CuMnO3 (space group P-1), at 300 K by r2SCAN+U → median free path (heat carriers) 65 nm, median speed (heat carriers) 3.7 km/s, median lifetime (heat carriers) 14 ps
CaP2S6 (space group C2/c), at 600 K by r2SCAN → median free path (heat carriers) 1.7 nm, median speed (heat carriers) 2.0 km/s, median lifetime (heat carriers) 1.0 ps
triclinic CuMg$_2$(PO$_4$)$_2$ (space group No. 2), at T = 600 K by r2SCAN → median free path (heat carriers) 18 nm, median speed (heat carriers) 3.3 km/s, median lifetime (heat carriers) 4.8 ps
orthorhombic ordered TiGe$_{1.5}$Si$_{0.5}$ (space group No. 51), at T = 600 K by r2SCAN → median free path (heat carriers) 19 nm, median speed (heat carriers) 3.2 km/s, median lifetime (heat carriers) 5.3 ps
monoclinic Sr$_2$VN$_3$ (space group No. 15), at T = 600 K by r2SCAN → median free path (heat carriers) 1.1 nm, median speed (heat carriers) 2.5 km/s, median lifetime (heat carriers) 0.72 ps
tetragonal TiAl$_2$ (space group No. 141), at T = 300 K by r2SCAN → median free path (heat carriers) 26 nm, median speed (heat carriers) 3.6 km/s, median lifetime (heat carriers) 9.1 ps
orthorhombic iron(III) oxychloride (FeOCl) (space group No. 59), at T = 300 K by r2SCAN+U+rVV10 → median free path (heat carriers) 53 nm, median speed (heat carriers) 3.1 km/s, median lifetime (heat carriers) 14 ps
triclinic Fe$_{12}$O$_{13}$ (space group No. 1), at T = 600 K by r2SCAN+U → median free path (heat carriers) 14 nm, median speed (heat carriers) 3.2 km/s, median lifetime (heat carriers) 3.4 ps
CaSnWO6 (space group P-31c), at 300 K by r2SCAN → median free path (heat carriers) 26 nm, median speed (heat carriers) 2.6 km/s, median lifetime (heat carriers) 12 ps
trigonal SrGeSeO$_6$ (space group No. 149), at T = 300 K by r2SCAN → median free path (heat carriers) 33 nm, median speed (heat carriers) 3.5 km/s, median lifetime (heat carriers) 11 ps
tetragonal La$_2$MoO$_6$ (space group No. 142), at T = 600 K by r2SCAN → median free path (heat carriers) 3.2 nm, median speed (heat carriers) 2.6 km/s, median lifetime (heat carriers) 1.7 ps
TiSi2-type RuAl$_2$, at T = 600 K by r2SCAN → median free path (heat carriers) 17 nm, median speed (heat carriers) 3.7 km/s, median lifetime (heat carriers) 3.9 ps